In2SbAs (P-4m2), neutral As vacancy, 32-atom cell, from the pure elements | LDA (remark: doubtful: it includes the strain energy of another functional's geometry) | energy of formation 2.55 eV
AlGaInP3(11-20) surface (P3m1, No. 156), 7.9 Å film | HSE06@PBE | CBM depth below vacuum 3.88 eV
Co3FeY2B4 (C222, No. 21) | PBEsol | V/N 11.6 Å³ per atom
NbTa2N3(10-10) surface (P-62m, No. 189), 18.0 Å film | PBEsol | density of states within about 0.2 eV of the Fermi energy 0.311 states/eV per atom
Bi2Se3, Cl substituting for Se (6-fold site) in a sheet, under +1% of biaxial strain in its plane, 8.33% Cl | PBE | WF 4.56 eV
ordered NiGe0.5Si0.5 (Pmn21, No. 31) | PET-OMat-S (machine-learned potential) (remark: without LO-TO splitting) | highest optical phonon frequency at Γ 383 cm^-1
SnGeO2 (P4/nmm) | rev-vdW-DF2 | lattice parameter a 3.730 angstrom | lattice constant c 9.224 angstrom
GeBi2Te4 (R3m, No. 160), two-dimensional crystal, 2 layers | LDA | cleavage energy E_cl 0.37 J m-2
ZnMg5O6(100) surface (C2/m, No. 12), 12.7 Å film | PBE | ionization potential (IP) 5.26 eV
In3P2As (I-4m2, No. 119) | PBE | elastic tensor component C44 37.79 GPa | ν (Hill average) 0.276 | theoretical Vickers hardness (H_v, empirical model) 4.369 GPa | longitudinal sound speed in the polycrystalline material 4.393 km/s | transverse sound velocity v_t of the polycrystalline aggregate 2.443 km/s | Debye temperature from elastic constants 268.4 K
L10 ZnNi(110) surface (P4/mmm, No. 123), 7.7 Å film | PBE | WF 4.48 eV
SnRbCsI6 (F-43m, No. 216), Hf_{Sn} defect, 1 in 4 | HSE03 | calculated widest gap in the density of states around E_F 1.103 eV | calculated E_LUMO − E_HOMO 0.849 eV